DFT results

Calculations on TaCoCuAl [F-43m] with hybrid DFT (HSE06) yield a theoretical Eg^dir of 1.228 eV.
With HSE12s, we obtain for Mg3Y3PdCuGa [P3] an average DOS within approximately ±0.4 eV of the Fermi level of 0.622 states/eV per atom.
Calculations on a Ca-for-Pd substitution in delafossite PdCoO2 (substitution level 1/7) with hybrid DFT (HSE06) yield an average DOS within approximately ±0.4 eV of the Fermi level of 0.102 states/eV per atom.
With MGGAC, we obtain for a Mg-for-Ca substitution (site 2 of 2) in two-layer pseudowollastonite (calcium metasilicate) (substitution level 1/6) a theoretical width of the largest electronic gap close to EF of 5.708 eV and a theoretical E_LUMO − E_HOMO of 5.708 eV.